Computed values

In2GeSTe2 (P3m1); r2SCAN+SOC; density of electronic states g(E) within roughly 0.2 eV on either side of the Fermi level 0.276 states/eV per atom
C2 Cu1 N2 Te2 (#2); rVV10; density of electronic states g(E) within roughly 0.2 eV on either side of the Fermi level 0.121 states/eV per atom
BaHgAsH (P4/nmm); LDA; density of electronic states g(E) within roughly 0.2 eV on either side of the Fermi level 0.123 states/eV per atom
In1 Mg1 Rb1 Sr1 (#216); LDA; density of electronic states g(E) within roughly 0.2 eV on either side of the Fermi level 0.978 states/eV per atom; mean Fermi speed 3.917 10⁵ m/s
Sc6Ga2N (Fm-3m), +1% biaxial strain in the (001) plane; HSE06; density of electronic states g(E) within roughly 0.2 eV on either side of the Fermi level 0.783 states/eV per atom
Al1 Ca1 Li2 S4 (#121); MS2; density of electronic states g(E) within roughly 0.2 eV on either side of the Fermi level 0.816 states/eV per atom
Hf2 W3 (#166); optB88-vdW; density of electronic states g(E) within roughly 0.2 eV on either side of the Fermi level 0.932 states/eV per atom
P1 Sc4 Se3 (#221), biaxially strained by +2% in the (111) plane; PBEsol (remark: doubtful); density of electronic states g(E) within roughly 0.2 eV on either side of the Fermi level 0.477 states/eV per atom
Ag1 As1 Li2 (#194); PBEsol; density of electronic states g(E) within roughly 0.2 eV on either side of the Fermi level 0.069 states/eV per atom; polycrystalline shear modulus in the Voigt-Reuss-Hill approximation 26.64 GPa; Hill Young's modulus E_H 68.06 GPa; C11 118.3 GPa; C12 64.09 GPa; C13 8.66 GPa
Co3 N1 Pt1 (#221); r2SCAN+SOC; density of electronic states g(E) within roughly 0.2 eV on either side of the Fermi level 0.815 states/eV per atom; maximum spin magnetic moment on a single atom 1.763 μB; maximum absolute m_orb over all atomic sites 0.097 μB
Ag1 Pd1 Sc1 (#63), shear strain of +4.5% between the [010] and [100] directions; BEEF-vdW; density of electronic states g(E) within roughly 0.2 eV on either side of the Fermi level 0.524 states/eV per atom; energy relative to the unstrained structure 6.082 meV/atom; tangential stress 2.354 GPa
Ag2 Ba1 Si2 (#139), same cell size and shape as BaAg2Ge2; rev-vdW-DF2; density of electronic states g(E) within roughly 0.2 eV on either side of the Fermi level 0.370 states/eV per atom